{"compound": "CH3CH(CH3)OH* → CH3CH(CH3)O* + H* on Rh(111) precovered with 6.0 Cl/nm²", "system": "supercell area of 1.01 nm²", "method": "rev-vdW-DF2", "remark": "this method missed its lab check on clean surfaces' barriers", "forward barrier E_a,fwd, referenced to the adsorbed reactant [eV]": 1.12, "ΔE_TS relative to the clean surface (gas-phase reference for both) [eV]": 0.30}
{"compound": "hydroxyl-covered monoclinic HfO2(-111) with OH densities of 2.3 nm⁻² (terminal) and 2.3 nm⁻² (bridging)", "system": "O atom (in H3OSi; bonded to H and Si, and to Hf of the surface) of the adsorbed product of the step O-SiH2(NHtBu)* + H2O → O-SiH2(OH)* + tBuNH2 (earlier: SiH2(NHtBu)2 binds at O-H and loses NHtBu as tBuNH2), adsorbed at a surface density of 0.76 × 10¹⁴ per cm²", "method": "r²SCAN ΔSCF on r²SCAN+rVV10 geometries", "remark": "its lab check passed, but had no case like this; the product may have lower forms", "O 1s binding energy (referenced to the vacuum level of the adsorbate-free surface, calibrated to one measured line) [eV]": 537.93, "O 1s chemical shift referenced to the substrate's own O 1s line [eV]": 2.73, "O 1s core-level shift excluding final-state screening, relative to the same line of the substrate [eV]": 1.21, "final-state component of the O 1s CLS (referenced to the substrate line) [eV]": 1.52}
{"compound": "Ge(100)-(2×1) with coadsorbed SH and H (one pair per dimer, all SH along one edge of the dimer row)", "system": "band of the Ge-S stretch of SH bonded to Ge (4 modes per cell), 1.3 nm² surface cell", "method": "GGA-PBEsol", "remark": "not checked against measurements", "infrared band strength per cell for out-of-plane polarisation [km/mol]": 19}
{"compound": "AlAs", "space_group": "F-43m", "system": "compressive loading in the [111] direction, uniaxial stress state", "method": "GGA-PBEsol", "compressive true stress σ_true at 0.8% compressive strain [GPa]": 0.99, "compressive true stress σ_true at 2% compressive strain [GPa]": 2.50, "compressive true stress σ_true at 4% compressive strain [GPa]": 5.01, "compressive true stress σ_true at 6% compressive strain [GPa]": 7.48, "compressive true stress σ_true at 8% compressive strain [GPa]": 9.79, "compressive true stress σ_true at 10% compressive strain [GPa]": 12.1}
{"compound": "(111)-oriented copper with 9.1 × 10¹⁴ hydrogen atoms/cm² added to its bare surface", "system": "recoil ejection of Cu from the surface, kick along the outward normal to Cu, 9 Cu-Cu and 2 Cu-H bonds to the surface, 0.93 Å below the highest atom, 0.66 nm² cell at 0 K, one trajectory at 5.27 eV recoil", "method": "r²SCAN molecular dynamics", "atomic-sphere-projected spin magnetic moment of the copper at 132.79 fs into the trajectory [μB]": 0.24, "atomic-sphere-projected spin magnetic moment of the copper at 178.99 fs into the trajectory [μB]": 0.30}
{"compound": "amorphous In-Zn oxide (In:Zn = 1:5)", "system": "O atom (bonded to 2 In and 2 Zn; 2.90 Å from the defect) at an O vacancy holding one H (charge +1; as H on metal; the missing O was bonded to 4 Zn; nearest metals Zn at 1.9 Å, Zn at 2.0 Å, Zn at 2.0 Å, Zn at 2.6 Å and In at 3.0 Å)", "method": "LAK on r²SCAN geometries", "remark": "such values missed their lab check; a learned potential made the glass; the sign means little, as η is near 1", "NQCC C_Q for ¹⁷O [MHz]": 1.99}
{"compound": "AlN", "system": "S_N–Ti_Al, charge 0, spin 1, about C3v symmetry, nucleus: Ti with 4 N at 2.04 to 2.42 Å and 1 S at 2.35 Å, part of the defect and with the most spin", "method": "r²SCAN on HSE06 geometries", "atomic spin population (Voronoi partitioning) [electrons]": 1.432}
{"compound": "amorphous oxide of Ga and Zn in the atomic ratio 1:1", "system": "O atom (bonded to 1 Ga and 3 Zn; 3.12 Å from the defect) at an O vacancy with one H 2.2 Å away (charge -1; as H on metal; the missing O was bonded to 1 Ga and 3 Zn; the metals nearest to the vacant site are Zn at 1.5 Å, Zn at 1.9 Å, Zn at 2.1 Å, Ga at 2.3 Å and Ga at 3.4 Å)", "method": "r²SCAN", "remark": "such values missed their lab check; a learned potential made the glass; the structure isn't a minimum in HSE06; metals trap two of the electrons; the sign means little, as η is near 1", "NQCC C_Q for ¹⁷O [MHz]": -2.03, "EFG asymmetry parameter η": 0.93}
{"compound": "a free-standing (001) film of 6 cation layers cut from antipolar orthorhombic (Pbca) HfO2", "system": "indexed on a 10.0 × 5.2 × 5.0 Å cell, bare, doped with 2 La for Hf and 1 O vacancy per 52 Å² cell, dopants in the second cation layer", "method": "PBEsol on r²SCAN+rVV10 geometries", "remark": "the same calculation in r2SCAN+rVV10 missed its lab check; includes a lasting rearrangement of the host", "energy change on moving La from the middle of the film to the given site (negative if favorable) [eV per La]": -0.356}
{"compound": "Mo3Si", "space_group": "Pm-3n", "system": "P at a vacancy trap on the Si sublattice, P coordinated by 12 Mo", "method": "r²SCAN+rVV10 on rescaled r²SCAN geometries", "remark": "not checked against measurements", "vacancy trapping energy of interstitial phosphorus neglecting zero-point energy (positive when trapping is favorable) [eV]": 8.77, "vacancy trap binding energy for the phosphorus interstitial (attraction positive, r2SCAN ZPVE included) [eV]": 8.80}
{"compound": "bare amorphous InGaZnO4 plus 0.9 HCl/nm²", "system": "recoil ejection of Cl from the surface, Cl recoil perpendicular to and away from the surface, outermost site, 2 Cl–Zn surface bonds, cell area 1.16 nm², 0 K", "method": "r²SCAN", "remark": "not checked against measurements; not converged with the k-mesh; a learned potential made the glass", "energy required to fully detach neutral Cl without re-optimisation of any atomic positions [eV]": 4.67}
{"compound": "F-modified H-Si(110) (originally one H on each top Si, 0.8 F/nm² in place of H)", "system": "recoil ejection of SiF from the surface, whole SiF group kicked along the outward surface normal, 3 Si–Si bonds to the surface, group's Si atom 1.31 Å below the topmost atom, 1.25 nm² cell, 0 K", "method": "PBEsol on r²SCAN geometries", "remark": "the same calculation in r2SCAN missed its lab check on differences between elements' cohesive energies", "neutral SiF removal energy at frozen geometry [eV]": 6.57}
{"compound": "a parallel bilayer of MgBr2 on SnSe2 in AbC BcA stacking", "system": "sites lettered from the bottom, anions in capitals, strained to a common lattice", "method": "optB86b-vdW", "remark": "not checked against measurements", "change in electrostatic potential from the bottom vacuum to the top vacuum [mV]": 122.0, "in-plane rigid-layer mode frequency [cm⁻¹]": 13.4, "layer-breathing mode (LBM) frequency for rigid layers [cm⁻¹]": 28.5}
{"compound": "the reaction CH3CN* → CH2CN* + H* on Al/Co-terminated CoAl(110) precovered with 14.3 Al per nm²", "system": "0.91 nm² cell", "method": "RPBE//rev-vdW-DF2", "remark": "not checked against measurements", "reaction energy with each species adsorbed separately [eV]": -0.77}
{"compound": "diffusion of the interstitial C along the coincidence interface of RuAl(110) with N-terminated TiN(111)", "system": "13:21 lattice match, 11.3° rotation, strains of 1.7% and -1.2% in TiN", "method": "r²SCAN", "remark": "this method missed its lab check; an idealized interface", "segregation energy of the defect from the RuAl lattice interior (negative = trapped at the boundary) [eV]": -0.27}
{"compound": "gaseous iPrOH", "system": "name: isopropanol", "method": "binary-encounter-Bethe (BEB) theory on G0W0 levels//ωB97X-D3(BJ)", "remark": "this method missed its lab check", "peak total electron-impact ionisation cross-section [Å²]": 10.6}
{"compound": "amorphous Si40O70 (SiOₓ, x = 1.75)", "system": "reaction Si-Si + NH3 → Si-NH2 + H-Si of one molecule with one Si-Si bond, one typical site, d(Si–Si) = 2.31 Å, attacked Si bound to 3 O + 1 Si, leaving Si to 3 O + 1 Si, ∠(attacked–leaving–neighbor) = 104°, 112°, 113°", "method": "r²SCAN+rVV10", "remark": "the glass is a bond-switching model; other bonds change too", "ΔE_ZPE (free gas + empty glass → pre-reactive complex) [eV]": 0.17, "zero-point energy correction to the transition-state energy relative to the free gas and the empty glass [eV]": 0.01}
{"compound": "α-Al2O3", "space_group": "R-3c", "system": "Li_Al, N↑ − N↓ equivalent to 0 μB at q = 0 and 1 μB at q = -1", "method": "HSE", "remark": "one vibration describes it poorly; from an extrapolated curve; such values missed their lab check", "S_HR in charge state 0, from the geometry of charge state -1": 20}
{"compound": "a-In–Ga–Zn–O with cation ratio In:Ga:Zn = 1:1:2", "system": "O atom (bonded to 1 Ga and 2 Zn; 3.22 Å from the defect) at an O vacancy (charge +2; the missing O was bonded to 1 Ga and 3 Zn; nearest metals Zn at 2.1 Å, Zn at 2.3 Å, Ga at 2.9 Å, Zn at 2.9 Å and Zn at 3.4 Å)", "method": "r²SCAN", "remark": "not checked against measurements; a learned potential made the glass; without the cell's charged background, about 0.2 eV higher per unit of positive charge; with the core hole its sign may differ", "initial-state chemical shift of the O 1s binding energy from its mean in the defect-free film [eV]": -0.08, "defect-induced initial-state shift in the O 1s binding energy of the same atom [eV]": 0.21}
{"compound": "amorphous oxide of In and Ga in the atomic ratio 1:1", "system": "In atom (neighbours O at 2.06, 2.09, 2.10, 2.20 and 2.26 Å; nearest metal Ga at 3.08 Å; 4.66 Å from the defect) at an O vacancy (charge +1; the missing O was bonded to 1 In and 2 Ga; nearest metals Ga at 1.6 Å, In at 2.1 Å, Ga at 2.8 Å, In at 3.4 Å and Ga at 3.5 Å)", "method": "r²SCAN", "remark": "a learned potential made the glass", "s contribution to the local spin moment in the PAW sphere [electrons]": 0.005, "α minus β p-electron population in the atom's PAW sphere [electrons]": 0.002, "net spin of d character in the atom's projector augmented-wave sphere [electrons]": 0.001}
{"compound": "dehydrated amorphous SiO2 with strained, exposed Si sites and 1.4 free OH/nm²", "system": "C atom (bonded to 2 H, O and C; one of 3 alike) of intact adsorbed (3-aminopropyl)triethoxysilane, adsorbed at a surface density of 0.69 × 10¹⁴ per cm²", "method": "r²SCAN+rVV10", "remark": "one small patch, and a learned potential made the glass; the surface is metastable, as it has a lower form", "shortest C-H bond distance [Å]": 1.09, "largest bond length d(C–H) [Å]": 1.10, "carbon–oxygen bond length [Å]": 1.43, "C–C bond length [Å]": 1.51, "height h above the top non-H atom of the adsorbate-free slab [Å]": 2.5}
{"compound": "uncoated rutile-phase GeO2(110)", "system": "ordered monolayer of the carboxylic acid C5H10O2 (R-COOH → RCOO* + H*, R = butyl, H* on a surface anion)", "method": "rev-vdW-DF2", "remark": "not checked against measurements; sensitive to the slab's thickness; a small difference, which magnifies errors", "grafting energy per additional molecule between grafting densities of 2.80 and 3.74 nm⁻² (negative = favourable) [eV]": -1.6}
{"compound": "MgO", "system": "Ti_Mg–V_Mg, charge +1, spin 1/2, about Cs symmetry, nucleus: Ti with 6 O at 1.87 to 2.11 Å, part of the defect, 4.57 Å from the atom with the most spin", "method": "HSE", "remark": "transition-metal guests' couplings missed their lab check; HSE06, which gave the structure, may spread the hole too far", "isotropic HFCC of titanium-47 [MHz]": -0.02, "⁴⁷Ti anisotropic hyperfine coupling b (A∥ = a + 2b) [MHz]": -0.04}
{"compound": "amorphous In-Ga-Zn oxide (In:Ga:Zn = 2:1:3)", "system": "O atom (bonded to 1 In, 1 Ga and 1 Zn; 3.11 Å from the defect) at interstitial H (charge -1; as a hydroxyl; nearest metals Zn at 2.6 Å, Zn at 2.6 Å, In at 2.6 Å, In at 2.8 Å and In at 2.8 Å)", "method": "HSE06 on r²SCAN geometries", "remark": "such values missed their lab check; a learned potential made the glass; it may ionize in a larger cell; metals trap two of the electrons, and in HSE06 such forms are almost never as stable as charge +1; includes a lasting rearrangement of the glass", "NQCC C_Q for ¹⁷O [MHz]": 5.30}
{"compound": "surface reaction CH3CH(CH2)NC(CH3)NCH(CH3)CH3_ads → CH3CH(CH2)NC(CH2)NCH(CH3)CH3_ads + H_ads on NiSi(010) terminated by both Ni and Si atoms (axis convention b < a < c)", "method": "optB88-vdW//rev-vdW-DF2", "remark": "not checked against measurements; the surface itself rearranges", "reaction energy with each species adsorbed separately [eV]": -0.16}
{"compound": "ferroelectric Pca2_1 HfO2(111) film sandwiched between Ru(0001) electrodes under short-circuit conditions", "system": "6 cation planes thick, hcp Ru strained to fit the film, abrupt single-domain model, polarization counted from cubic fluorite, with 1 O added for each outermost cation at its top interface, polarized toward the top interface", "method": "TASK on r²SCAN+rVV10 geometries", "remark": "not checked against measurements", "change in electron barrier height at the top interface relative to the stoichiometric interface [eV]": 0.84}
{"compound": "V_O near the interface of an amorphous Al2O3 layer on bixbyite In2O3(001)", "system": "0.1 Å into the bixbyite In2O3 from interface 2, at a site bonded to 1 Al + 2 In", "method": "TASK", "remark": "one site in one model; the same calculation in HSE06 missed its lab check", "ε(+2/0) relative to the valence band maximum of bixbyite In2O3 [eV]": 2.33}
{"compound": "Ti(0001) + 3.4 I nm⁻² (terrace)", "system": "etch step *TiI2 + *I → TiI3(g) (the Ti is an adatom, and takes I from the terrace), 1.19 nm² supercell", "method": "r²SCAN+rVV10", "remark": "not checked against measurements; r2SCAN+rVV10's magnetism here may be an artefact; the open-shell product is less sure", "ΔE_r for forming the separated products [eV]": 5.68, "desorption energy of the gas-phase product from its most stable adsorbed configuration found [eV]": 5.62}
{"compound": "the reactant complex of the gas-phase abstraction Ru(C2H5)Cp(CO)2 + F → Ru(CH3CH)Cp(CO)2 + HF", "system": "doublet", "method": "r²SCAN-D4//ωB97X-D3(BJ)", "remark": "not checked against measurements", "H_rel (298 K, separated reactants as zero) [kJ/mol]": -190.7}
{"compound": "Ru(10-10) slab, initially bare, with F surface coverage of 26.2 atoms per square nanometre", "system": "0.92 nm² supercell", "method": "RPBE//r²SCAN+rVV10", "remark": "a rebuilt layer, which a real surface needn't reach; its electronic state is in doubt; r2SCAN+rVV10 missed its lab check on level shifts; r2SCAN+rVV10's magnetism here may be an artefact", "work function [eV]": 6.86, "work function change relative to the unmodified surface [eV]": 2.29}
{"compound": "ordered Mg0.25Zn0.75Se", "space_group": "P-43m", "system": "Ar_i, ordered alloy, under the most favorable growth conditions for the defect, Δμ_Ar = 0 eV relative to the elemental phase", "method": "r²SCAN with HSE06 band edges", "remark": "a lower state may be missing; an unsure finite-size correction; not checked against measurements", "formation energy in the +3 charge state with the Fermi level at the valence band maximum [eV]": 2.60}
{"compound": "180° domain wall lying on (10-10) in R3c LiNbO3", "system": "X wall, -1% biaxial strain perpendicular to the polar axis", "method": "r²SCAN+rVV10", "remark": "not checked against measurements; the cell's two walls differ", "field for barrierless sideways motion of the domain wall as a whole at T = 0 K [MV/cm]": 4.3}